First-principles data

We ran HSE06 on InK$_{4}$Np$_{3}$S$_{8}$ [R-3m, rhombohedral] and found that its calculated electronic band gap is 0.3 eV. When Ge4SbTe5 [Immm] is calculated with r²SCAN+rVV10, the average QTAIM charge of Ge is 0.38 e, the average QTAIM charge of Sb is 0.38 e and the average QTAIM charge of Te is -0.38 e. We ran r²SCAN on SmRu2 [P63/mmc] and found that its bulk modulus B is 161 GPa. When Rb4MnS4 [P42/nmc] is calculated with HSE06, the calculated electronic band gap is 0.7 eV.